DFT results

Mg4NiO5 [R-3m] (temperature: 300) was studied in DFT (PBEsol), where its four-phonon scattering fraction for heat-carrying phonons at 300 K (BTE, PBEsol) equals 9.0 % and its MFP above which phonons contribute half of κL at 300 K from the Boltzmann transport equation with PBEsol equals 15.5 nm.
Within DFT (r2SCAN), the (110) HfNiTa surface [P4/mbm] (no spin) is found to have a surface energy of 2.47 J m-2.
Cr₃Mg₂Mo₃Ni₄O₂₄ [Amm2] was studied in DFT (r2SCAN), where its net magnetic moment μ equals 0.00 μ_B/atom.
Ga₃NaP₄Sn [P3m1] was studied in r2SCAN+rVV10, where its V/N equals 21.6 Å³/atom.
Within Boltzmann equation in r2SCAN+U, Nd₃Ni₂O₉Ta [P2₁/c] is found to have a wave-like tunneling fraction of the lattice thermal conductivity at 300 K from the Boltzmann transport equation with r2SCAN+U of 18.39 % and a mean relative phonon linewidth at 300 K (r2SCAN+U) of 2.5 %.
Within r2SCAN+rVV10, Br₅Ga₃O [P1̄] is found to have a net magnetic moment μ of 0.00 μ_B/atom.
B₁₈N₂₁Rb [Pm] was studied in DFT (r2SCAN), where its calculated E_gap equals 3.94 eV.
YCu3Sc2S6 [P31m] was studied in DFT (r2SCAN), where its crystal density equals 4.14 g/cc, its decomposition energy ΔEd (compound minus competing phases) equals 7 meV/atom and its atomization energy per atom equals 4.99 eV atom⁻¹.
the (21̄1̄3) calcium metagermanate surface [R3̄] was studied in DFT (r2SCAN), where its E_vac − E_VBM equals 5.96 eV.
tungsten disulphide [P6₃/mmc] (carriers: holes) was studied in PBEsol, with the gap widened to HSE06's, where its ε∞ (scissor-corrected to the HSE06 gap) equals 10.8 and its static dielectric constant ε0 with a scissor correction to the HSE06 gap equals 10.8.
Ag₂BGaTe₄ [I4̄] was studied in hybrid DFT (HSE06), where its calculated direct band gap equals 1.59 eV.
Within r2SCAN+rVV10, Nb₂TeTi [P4/nmm] is found to have an E_f of -0.37 eV atom⁻¹.
the (123̄2) Hf₆N₆O₆W surface [R3̄] was studied in DFT (r2SCAN), where its surface energy equals 1.66 J m-2.
Within r2SCAN+D4, the (011) silicon monosulfide surface [Pnma] is found to have a surface energy of 0.22 J m-2.
CdSSeZn [R3m] was studied in AMSET without the carriers' screening of phonons (r2SCAN's bands fitted to HSE06's, with spin-orbit coupling), where its polar optical phonon (POP) fraction of intrinsic hole scattering at 600 K equals 95 %, its p-type power factor anisotropy at 600 K (AMSET, best-axis peak over worst-axis value at the same doping) equals 11.9, its doping-optimised p-type AMSET power factor along the most favourable axis at 600 K equals 7.4 μW/(cm K²), its p-type conductivity at p = 10¹⁹ cm⁻³ and 600 K (AMSET) equals 17 S/cm and its hole drift mobility μ computed using AMSET at a carrier density of 10¹⁹ cm⁻³ and 600 K equals 11 cm²/Vs.
As₂SeTe₂ [P2₁/c] (temperature: 600, bands: hse06, carriers: electrons, doping: 19) was studied in phonons at Γ and the response to a field (r2SCAN+rVV10), where its AMSET input static dielectric constant ε0 equals 15.4 and its effective POP energy equals 12 meV.